Calculated properties

Within r2SCAN+rVV10, the cubic TiPtGe(110)/cuprite cuprous oxide (110) interface is found to have a minimum atom–atom distance between film and substrate of 1.93 Å.
the body-centered cubic molybdenum(110)/rhombohedral bismuth selenide (0001) interface was studied in r2SCAN+rVV10, where its minimum atom–atom distance between film and substrate equals 2.47 Å and its interface dipole equals -0.288 eV.
Within r2SCAN+rVV10, P63/mmc TaS2(0001) on P63mc CdS(10-10) is found to have a minimum atom–atom distance between film and substrate of 2.88 Å and an interface dipole of -0.0410 eV.
Within r2SCAN+rVV10, the hexagonal cadmium(0001)/monoclinic Ni3Sn4(100) interface is found to have a minimum atom–atom distance between film and substrate of 2.57 Å.